First-principles data

Formula; Case; Functional; ZPE shift of the initial-state adsorption energy (before reaction) [eV]; ZPE correction to the reaction energy, separated reactants → product [eV]
α-cristobalite SiO2(101) with single silanols (one OH per surface Si) at 4.9 per nm²; "reaction O-SiH2(NMe2)* + O3 → O-SiH(NMe2)(OOOH)* (oxidant's insertion; following O-H* + SiH2(NMe2)2 → O-SiH2(NMe2)* + HNMe2; the grafted Si is bonded to one O of the surface), periodic surface cell, 1.63 nm²"; r2SCAN+rVV10; 0.06; 0.19